Calculations on tetragonal thallium sodium lead iodide (TlNaPb2I6) (P4/mmm, No. 123) with PBEsol (remark: without LO-TO splitting) yield a highest zone-center phonon frequency of 124 cm⁻¹. Calculations on Lu2ScMg9 (P-3m1) (on the lattice of Lu2ScTl9) with RPBE yield a calculated band gap of 0.0 eV. With PBE, we obtain for Co3Ge2Se2 (R-3m) (+2.4% uniaxial strain along [0001]) a density of states within about 0.2 eV of the Fermi level of 0.660 states/eV per atom. With Stillinger-Weber (force field), we obtain for rhombohedral ZnHgSeTe (R3m, No. 160) (-1% biaxial strain in the (10-10) plane) a volume of 27 Å³ per atom. Calculations on monoclinic Ru-Rh-Co compound RuRhCo2 (C2/m, No. 12) (+2% biaxial strain in the (100) plane) with PBE yield a density of states within about 0.2 eV of the Fermi level of 1.582 states/eV per atom, a mean Fermi velocity of 2.841 10⁵ m/s, a spin polarisation near the Fermi level of -16.36 %, a largest spin moment on one atom of 1.483 μB, an energy relative to the unstrained cell of 14.43 meV/atom and a mean in-plane stress, positive in tension of 8.966 GPa. With r2SCAN, we obtain for cubic Ni20B6Sn3 (Fm-3m, No. 225) (+3% uniaxial strain along [111]) a calculated band gap of 0.0 eV. Calculations on cubic barium titanium tin oxide (Ba2TiSnO6) (Fm-3m, No. 225) with LDA yield a volume of 13 Å³ per atom. Measurements on unstrained CdO (Fm-3m) find a density of 8.15 g/cm³ (293 K, crystalline). Calculations on cubic cadmium oxide (CdO) (F-43m, No. 216) (-1.5% biaxial strain in the (001) plane) with PBEsol yield a density of 6.562 g/cm³, a mean distance to the nearest neighbour of 2.194 Å, a shortest distance from O to its first shell of neighbours of 2.194 Å, a longest distance from O to its first shell of neighbours of 2.194 Å and a strain normal to the (001) plane of 2.588 %. Calculations on tetragonal cadmium zinc telluride (Cd2ZnTe3) (I-4m2, No. 119) with PBE0@PBE yield a calculated band gap of 2.1 eV. With PBE, we obtain for TiSi (R-3m) (on the lattice of TiAl) a mean distance to the nearest neighbour of 2.867 Å and a mean distance from the Si site to its 12 nearest neighbours of 2.875 Å. With PBEsol, we obtain for monoclinic V2Nb2Ta2C5N (Pm, No. 6) (+2% biaxial strain in the (001) plane, other dimensions held) a density of states within about 0.4 eV of the Fermi level of 0.482 states/eV per atom, an energy relative to the unstrained cell of 15.98 meV/atom and a mean in-plane stress, positive in tension of 11.45 GPa. With HSE06, we obtain for trigonal CdSiCS (P3m1, No. 156) (-1.5% uniaxial strain along [0001], other dimensions held) a calculated smallest direct gap of 2.183 eV.